Calculated properties

r2SCAN+rVV10 gives CrZnO4 (Cmcm) a formation energy of -1.81 eV/atom.
r2SCANh predicts that MoAlFe6P8Se8 (P1) has a formation energy of -0.25 eV/atom.
r2SCAN meta-GGA predicts that Pa2N3F (P42/mcm) has a formation energy of -2.48 eV/atom.
r2SCAN+rVV10 predicts that CdInCl3 (Pnma) has a formation energy of -1.27 eV/atom.
r2SCAN+rVV10 predicts that Ac2GdKO4I2 (P4/mmm) has a formation energy of -3.05 eV/atom.
r2SCAN meta-GGA predicts that Os4FeMn3 (Im-3m) has a formation energy of 0.00 eV/atom.
r2SCAN meta-GGA predicts that LiSiB (F-43m) has a formation energy of -0.18 eV/atom.
r2SCAN meta-GGA predicts that PbHg2Hf3Sc3B8N (P31m) has a formation energy of -0.93 eV/atom.